Computed values

K2O6BrCl (R3m, No. 160), +3.6% strain along the [1-100] axis, no transverse cell relaxation by DFT-PBEsol -> direction-averaged hole mass mh (harmonic mean) 2.475 mₑ, energy difference ΔE with respect to the unstrained lattice 2.344 meV per atom, stress along the uniaxial loading direction (positive for tension) 1.141 GPa
Cd8SSe7 (Pm) by DFT-PBE -> direction-averaged hole mass mh (harmonic mean) 0.226 mₑ
AlBN2 (P-4m2, No. 115) by LDA (VWN) (remark: doubtful) -> direction-averaged hole mass mh (harmonic mean) 0.739 mₑ
InAlSb2 (R3m, No. 160), uniaxial strain ε = -2% along [0001] by DFT-PBEsol (remark: doubtful: the gap is so narrow that the bands may be inverted) -> direction-averaged hole mass mh (harmonic mean) 0.052 mₑ
monoclinic AlNbO4 (C2/m, No. 12), uniaxial strain ε = -1% along [001] by DFT-PBE (remark: doubtful) -> direction-averaged hole mass mh (harmonic mean) 2.992 mₑ
AlB5As6 (P-62m) by DFT (LDA) -> direction-averaged hole mass mh (harmonic mean) 0.559 mₑ
SnGe3Se4 (Pm), -1.2% uniaxial strain along [010] by DFT (LDA) -> direction-averaged hole mass mh (harmonic mean) 0.359 mₑ
GeZn5O6 (P3m1, No. 156) by DFT (LDA) -> direction-averaged hole mass mh (harmonic mean) 3.077 mₑ
BeZn3S4 (P3m1), +2% biaxial strain in the (11-20) plane by DFT-r2SCAN -> direction-averaged hole mass mh (harmonic mean) 0.542 mₑ, energy difference ΔE with respect to the unstrained lattice 6.876 meV per atom, ⟨σ∥⟩ (tension positive) 3.082 GPa
thortveitite-type In2Ge2O7 (C2/m), +1% uniaxial strain along [010] by DFT-PBEsol -> direction-averaged hole mass mh (harmonic mean) 1.256 mₑ, energy difference ΔE with respect to the unstrained lattice 0.300 meV per atom, stress along the uniaxial loading direction (positive for tension) 0.864 GPa
Lu2O3 (R-3c, No. 167) by DFT-PBEsol -> direction-averaged hole mass mh (harmonic mean) 1.385 mₑ
Sc2CdS4 (Fd-3m) by DFT (LDA) -> direction-averaged hole mass mh (harmonic mean) 0.387 mₑ
LuYO3 (P3m1) by DFT-PBEsol -> direction-averaged hole mass mh (harmonic mean) 0.853 mₑ, polycrystalline shear modulus in the Voigt-Reuss-Hill approximation 49.47 GPa, modulus of elasticity (Hill average) 134.2 GPa, C11 261.4 GPa, C12 151.2 GPa
zinc blende GaP (F-43m, No. 216), -2% isotropic strain within the (110) plane by revPBE -> direction-averaged hole mass mh (harmonic mean) 0.232 mₑ; vs lab value: unstrained GaP (F-43m): hole mass 0.5 m_e (298 K)
SrAl2TiO6 (P4/mmm, No. 123) by DFT-r2SCAN -> direction-averaged hole mass mh (harmonic mean) 0.667 mₑ
WMoSSe3 (Cm, No. 8) by PBE+D3(BJ) -> direction-averaged hole mass mh (harmonic mean) 0.861 mₑ, polycrystalline shear modulus in the Voigt-Reuss-Hill approximation 42.94 GPa, modulus of elasticity (Hill average) 103.4 GPa, Poisson's ratio from the Hill-averaged bulk and shear moduli 0.204
beta-BiI (C2/m, No. 12), +4.5% isotropic strain within the (001) plane by r2SCAN+rVV10 -> direction-averaged hole mass mh (harmonic mean) 0.504 mₑ
Sc7InN8 (C2/m, No. 12), +1% isotropic strain within the (010) plane by DFT-PBEsol -> direction-averaged hole mass mh (harmonic mean) 0.360 mₑ
KLaSn2O6 (Pmm2) by DFT-r2SCAN (remark: doubtful) -> direction-averaged hole mass mh (harmonic mean) 1.918 mₑ
PbCl2 (P42/mnm, No. 136), cell parameters taken from CaCl2 by WC -> direction-averaged hole mass mh (harmonic mean) 0.892 mₑ
R-Nb2O5, +2% strain along the [100] axis, no transverse cell relaxation by DFT-PBEsol -> direction-averaged hole mass mh (harmonic mean) 1.977 mₑ, energy difference ΔE with respect to the unstrained lattice 4.722 meV per atom, stress along the uniaxial loading direction (positive for tension) 5.647 GPa
W4S7Te (Cm, No. 8), uniaxial strain ε = +1.6% along [100] by PBE+D3(BJ) -> direction-averaged hole mass mh (harmonic mean) 0.721 mₑ, energy difference ΔE with respect to the unstrained lattice 3.003 meV per atom, stress along the uniaxial loading direction (positive for tension) 3.306 GPa
In2Al2P3As (R3m) by DFT-PBE -> direction-averaged hole mass mh (harmonic mean) 0.210 mₑ
Al4Te2SeS (Cm) by DFT (LDA) -> direction-averaged hole mass mh (harmonic mean) 0.364 mₑ
LiBiPb2O6 (R3) by DFT-PBEsol -> direction-averaged hole mass mh (harmonic mean) 1.907 mₑ
SnSi4C5 (Imm2, No. 44), -0.5% isotropic strain within the (001) plane by mBJ -> direction-averaged hole mass mh (harmonic mean) 0.633 mₑ
wurtzite AlN, uniaxial strain ε = +1% along [11-20] by DFT-r2SCAN -> direction-averaged hole mass mh (harmonic mean) 0.680 mₑ, energy difference ΔE with respect to the unstrained lattice 1.081 meV per atom, stress along the uniaxial loading direction (positive for tension) 3.424 GPa
cubic AlSb, uniaxial strain ε = +0.5% along [111] by DFT-PBEsol -> direction-averaged hole mass mh (harmonic mean) 0.172 mₑ, energy difference ΔE with respect to the unstrained lattice 0.198 meV per atom, stress along the uniaxial loading direction (positive for tension) 0.448 GPa; vs lab value: unstrained AlSb (zincblende, F-43m): hole mass 0.4 m_e (300 K)
KPd2O3 (R-3m) by DFT-PBEsol (remark: doubtful) -> direction-averaged hole mass mh (harmonic mean) 1.029 mₑ
BaCaW2O8 (I-4, No. 82), 10 GPa by DFT-PBEsol -> direction-averaged hole mass mh (harmonic mean) 1.681 mₑ
cubic spinel CdIn2O4 by LAK (remark: doubtful) -> direction-averaged hole mass mh (harmonic mean) 7.884 mₑ
Mg3Cd2Zn3O8 (P3m1, No. 156), +3% strain along the [1-100] axis, no transverse cell relaxation by DFT-PBE -> direction-averaged hole mass mh (harmonic mean) 0.740 mₑ, energy difference ΔE with respect to the unstrained lattice 5.553 meV per atom, stress along the uniaxial loading direction (positive for tension) 4.613 GPa